1. PbCaS2 [R-3m]: DFT-PBEsol static refractive index n(0) averaged over directions 2.778
2. InGe2NbO8 [I-4m2]: DFT-PBEsol static refractive index n(0) averaged over directions 2.235, double refraction (n_e − n_o) 0.131